## CoTi (Pm-3m), (110) surface, 6.2 Å film
r2SCAN results
remark: doubtful: it includes the strain energy of another functional's geometry
surface energy: 1.85 J/m²

## Pb2ZrTiO6 (lead zirconate titanate 50/50) (#38), (010) slab, 12.0 Å thick
MACE-MPA-0+D3(BJ) (machine-learned potential) results
surface energy: 1.01 J/m²

## thortveitite-type indium digermanate(110), 15.9 Å thick
PBEsol results
remark: doubtful: it includes the strain energy of another functional's geometry
surface energy: 1.05 J/m²

## In4AlP3As2(11-20) (#160), 8.3 Å thick
PBEsol results
surface energy: 0.60 J/m²

## ZrTa5C6 (C2/m), (100) surface, 14.4 Å film
PBE results
surface energy: 3.44 J/m²

## karrooite (magnesium dititanate), (001) slab, 5.1 Å thick
MACE-MPA-0+D3(BJ) (machine-learned potential) results
surface energy: 1.50 J/m²

## AuCu(11-20) (#187), 8.6 Å thick
r2SCAN results
surface energy: 1.14 J/m²

## Re (rhenium) (#194), (0001) slab, 4.5 Å thick
SevenNet-0 (machine-learned potential) results
surface energy: 1.64 J/m²